Computed values

compound & system & functional & remark & shift in Si 2p3/2 binding energy from that of Si bonded to 3 H and N in SiH3(NiPr2) vapor [eV] \\
\hline
hydroxylated alpha-phase Al2O3 (0001) with 15.3 × 10¹⁴ bridging OH groups per cm² & Si atom (in SiH2; bonded to 2 H, and to 2 O of the surface) of the adsorbed product of the step O-H* + O-SiH3* → (O)2SiH2* + H2 (earlier: SiH3(NiPr2) binds at O-H and loses NiPr2 as HNiPr2), adsorption density 0.73 nm⁻² & HSE06 ΔSCF on r2SCAN+rVV10 geometries & not checked against measurements; the product may have lower forms & -0.92 \\